DFT results

Compound & Case & Functional & Remark & Result \\
\hline
SiO2 with an amorphous structure & reaction Si-O + H2 → Si-H + H-O of one molecule with one Si-O bond, initial state with the molecule next to one representative site: d(Si–O) = 1.62 Å, ∠Si–O–Si = 139°, attacked Si neighbors 4 O, leaving O neighbors 2 Si & r²SCAN+rVV10 & a learned potential made the glass & Bader charge of the attacked Si 3.26 e; Bader charge of the leaving O -1.64 e; Bader charge of the molecule's attacking H 0.02 e; Bader charge of the transferred H -0.02 e \\
hydrogenated amorphous silicon carbonitride (a-SiCN:H, 39 at.% H, Si36N22C28H54 cell) & reaction Si-CH3 + H2O → Si-OH + CH4 of one molecule with one Si-CH3 bond, at one 1.85 Å bond picked for a low product, with the attacked Si bonded to 2 N and 2 C, and the leaving C to 3 H and 1 Si at angles of 108°, 110° and 114° to the bond, in the product & r²SCAN+rVV10 & the glass is a bond-switching model & Bader charge of the attacked Si 3.07 e; Bader charge of the molecule's O -1.49 e \\
hydrogenated amorphous silicon carbide (a-SiC:H, 42 at.% H, Si40C44H60 cell) & reaction Si-C + NH3 → Si-NH2 + H-C of one molecule with one Si-C bond, at one 1.9 Å bond picked as typical, with the attacked Si bonded to 4 C, and the leaving C to 2 H and 2 Si at angles of 106°, 108° and 109° to the bond, at the transition state & r²SCAN+rVV10 & the glass is a bond-switching model & Bader charge of the attacked Si 2.66 e; Bader charge of the leaving C -1.18 e; Bader charge of the molecule's N -1.46 e; Bader charge of the transferred H 0.48 e \\
silicon-rich hydrogenated amorphous silicon nitride (SiN:H) with 13% H (modelled as Si52N56H16) & reaction Si-N + NH3 → Si-NH2 + H-N of one molecule with one Si-N bond, at one 1.78 Å bond picked as typical, with the attacked Si bonded to 3 N and 1 Si, and the leaving N to 3 Si at angles of 116° and 122° to the bond, before the molecule comes & r²SCAN+rVV10 & the glass is a bond-switching model & Bader charge of the attacked Si 2.24 e; Bader charge of the leaving N -2.30 e \\
organosilicate glass (SiCOH) with 25% of the bridging O atoms replaced by CH2 (Si32C16O48H32 supercell) & reaction Si-C + HCl → Si-Cl + H-C of one molecule with one Si-C bond, at one 1.9 Å bond picked for a low product, with the attacked Si bonded to 1 O and 3 C, and the leaving C to 2 H and 2 Si at angles of 108°, 109° and 117° to the bond, in the product & r²SCAN+rVV10 & the glass is a bond-switching model & Bader charge of the attacked Si 2.96 e; Bader charge of the leaving C -0.76 e; Bader charge of the molecule's Cl -0.76 e; Bader charge of the transferred H 0.02 e \\
fluorine-doped silicate glass (SiOF) with 7 at% F (Si36F8O68 supercell) & reaction Si-O + H2O → Si-OH + H-O of one molecule with one Si-O bond, at one 1.63 Å bond picked for a low transition state and for a low product, with the attacked Si bonded to 4 O, and the leaving O to 2 Si at an angle of 123° to the bond, before the molecule comes & r²SCAN+rVV10 & the glass is a bond-switching model & Bader charge of the attacked Si 3.26 e; Bader charge of the leaving O -1.63 e \\
porous organosilicate glass (SiCOH) with two methyl groups to three Si (modelled as Si27C18O45H54) & reaction Si-O + HF → Si-F + H-O of one molecule with one Si-O bond, at one 1.64 Å bond picked for a low transition state, with the attacked Si bonded to 3 O and 1 C, and the leaving O to 2 Si at an angle of 128° to the bond, in the product & r²SCAN+rVV10 & the glass is a bond-switching model & Bader charge of the attacked Si 3.16 e; Bader charge of the leaving O -1.47 e; Bader charge of the molecule's F -0.85 e; Bader charge of the transferred H 0.66 e \\
organosilicate glass (SiCOH) with one methyl group to three Si (modelled as Si30C10O55H30) & reaction Si-O + NH3 → Si-NH2 + H-O of one molecule with one Si-O bond, at one 1.62 Å bond picked as typical, with the attacked Si bonded to 4 O, and the leaving O to 2 Si at an angle of 137° to the bond, in the product & r²SCAN+rVV10 & the glass is a bond-switching model & Bader charge of the attacked Si 3.23 e; Bader charge of the leaving O -1.47 e; Bader charge of the molecule's N -1.68 e; Bader charge of the transferred H 0.63 e \\
hydrogenated amorphous silicon carbonitride (a-SiCN:H, 21 at.% H, Si46N32C26H28 cell) & reaction Si-C + NH3 → Si-NH2 + H-C of one molecule with one Si-C bond, at one 1.92 Å bond picked for a low transition state, with the attacked Si bonded to 1 H, 1 N and 2 C, and the leaving C to 1 H and 3 Si at angles of 97°, 112° and 133° to the bond, in the product & r²SCAN+rVV10 & the glass is a bond-switching model & Bader charge of the attacked Si 2.93 e; Bader charge of the leaving C -1.48 e; Bader charge of the molecule's N -1.64 e; Bader charge of the transferred H 0.08 e \\
borosilicate glass with a 4:15 molar ratio of boron to silicon (model composition Si30B8O72) & reaction Si-O + HF → Si-F + H-O of one molecule with one Si-O bond, product state for one 1.63 Å Si–O bond chosen for a low-energy transition state, attacked Si bonded to 4 O, leaving O bonded to 2 Si with a bond angle of 133° & r²SCAN+rVV10 & the glass is a bond-switching model & Bader charge of the attacked Si 3.27 e; Bader charge of the leaving O -1.50 e; Bader charge of the molecule's F -0.86 e; Bader charge of the transferred H 0.70 e \\
amorphous SiO2 with one OH group to six Si (modelled as Si36O75H6) & reaction Si-OH + H2O → Si-OH + H2O of one molecule with one Si-OH bond, at one 1.6 Å bond picked as typical, with the attacked Si bonded to 4 O, and the leaving O to 1 H and 1 Si at an angle of 126° to the bond, at the transition state & r²SCAN+rVV10 & the glass is a bond-switching model & Bader charge of the attacked Si 3.27 e; Bader charge of the leaving O -1.40 e; Bader charge of the molecule's O -1.39 e; Bader charge of the transferred H 0.66 e \\
hydrogenated amorphous silicon nitride (SiN:H) with 20% H (modelled as Si44N62H26) & reaction Si-N + HBr → Si-Br + H-N of one molecule with one Si-N bond, at one 1.79 Å bond picked for a low transition state, with the attacked Si bonded to 1 H and 3 N, and the leaving N to 1 H and 2 Si at angles of 119° and 126° to the bond, before the molecule comes & r²SCAN+rVV10 & the glass is a bond-switching model & Bader charge of the attacked Si 3.00 e; Bader charge of the leaving N -1.95 e \\
Si4O5N2 with an amorphous structure & reaction Si-N + H2O → Si-OH + H-N of one molecule with one Si-N bond, at one 1.84 Å bond picked for a low transition state and for a low product, with the attacked Si bonded to 3 O and 1 N, and the leaving N to 3 Si at angles of 110° and 142° to the bond, before the molecule comes & r²SCAN+rVV10 & a learned potential made the glass & Bader charge of the attacked Si 3.19 e; Bader charge of the leaving N -2.26 e \\
non-crystalline SiOₓ of composition x = 1.75 (Si40O70 cell) & reaction Si-Si + HF → Si-F + H-Si of one molecule with one Si-Si bond, at one 2.37 Å bond picked for a low transition state, with the attacked Si bonded to 3 O and 1 Si, and the leaving Si to 3 O and 1 Si at angles of 107°, 110° and 112° to the bond, at the transition state & r²SCAN+rVV10 & the glass is a bond-switching model; other bonds change too; the highest of 2 saddles; a higher saddle may lie on the way & Bader charge of the attacked Si 3.06 e; Bader charge of the leaving Si 3.07 e; Bader charge of the molecule's F -0.74 e; Bader charge of the transferred H -0.59 e \\
a-Si:H (10% H, H12Si108 cell) & reaction Si-H + HF → Si-F + H2 of one molecule with one Si-H bond, at one 1.49 Å bond picked as typical, with the attacked Si bonded to 2 H and 2 Si, and the leaving H to 1 Si, before the molecule comes & r²SCAN+rVV10 & a learned potential made the glass & Bader charge of the attacked Si 1.34 e; Bader charge of the leaving H -0.63 e \\
amorphous SiOCN containing 11 atomic percent hydrogen (modeled as Si40O40N18C10H14) & reaction Si-O + H2O → Si-OH + H-O of one molecule with one Si-O bond, at one 1.67 Å bond picked for a low product, with the attacked Si bonded to 3 O and 1 C, and the leaving O to 2 Si at an angle of 172° to the bond, before the molecule comes & r²SCAN+rVV10 & the glass is a bond-switching model & Bader charge of the attacked Si 3.09 e; Bader charge of the leaving O -1.64 e \\